DFT results

| formula | symmetry | functional | result |
|---|---|---|---|
| rhombohedral V$_3$Cr$_4$ | #160 | HISS | N(E) within ~0.2 eV of E$_F$ 0.516 states/eV per atom |
| monoclinic BaSrLaO$_3$ | #15 | MACE-MPA-0 (machine-learned potential) | polycrystalline transverse sound velocity 2.604 km/s; θ$_D$ from the mean sound velocity 319.9 K |